DFT results

With PBEsol, we obtain for Au2PbPAs in Amm2 a density of states within about 0.2 eV of the Fermi level of 0.327 states/eV per atom.
With PBEsol, we obtain for L12 La3In a density of states within about 0.2 eV of the Fermi level of 1.464 states/eV per atom and a mean Fermi velocity of 2.859 10⁵ m/s.
Calculations on MnFeCo3Ni3 in P-4m2 with PBEsol yield a density of states within about 0.2 eV of the Fermi level of 1.137 states/eV per atom, a spin polarisation near the Fermi level of -19.09 % and a largest spin moment on one atom of 2.765 μB.
With PBE, we obtain for TiTaWMo in Cmm2 ((010)-plane biaxial strain: +0.8%) a density of states within about 0.2 eV of the Fermi level of 1.128 states/eV per atom, an energy relative to the unstrained cell of 1.608 meV/atom and a mean in-plane stress, positive in tension of 2.004 GPa.
Calculations on body-centered tetragonal Sn in I4/mmm (+2.4% biaxial strain parallel to (110), zero out-of-plane strain) with LAK yield a density of states within about 0.2 eV of the Fermi level of 0.548 states/eV per atom, a mean Fermi velocity of 14.73 10⁵ m/s and a mean in-plane stress, positive in tension of 1.498 GPa.
With PBE, we obtain for RuIr in P4/mmm ((001)-plane biaxial strain: +2.25%) a density of states within about 0.2 eV of the Fermi level of 1.014 states/eV per atom, a mean Fermi velocity of 6.385 10⁵ m/s, an energy relative to the unstrained cell of 23.21 meV/atom and a mean in-plane stress, positive in tension of 12.04 GPa.
Calculations on tetragonal rutile VO2 ((001)-plane biaxial strain: -2.4%) with WC yield a density of states within about 0.2 eV of the Fermi level of 0.539 states/eV per atom, a spin polarisation near the Fermi level of 99.59 % and a largest spin moment on one atom of 1.032 μB.
With PBE, we obtain for AuNiSn2 in P-6m2 (-3.6% biaxial strain in the (0001) plane) a density of states within about 0.2 eV of the Fermi level of 0.386 states/eV per atom, an energy relative to the unstrained cell of 23.81 meV/atom and a mean in-plane stress, positive in tension of -4.904 GPa.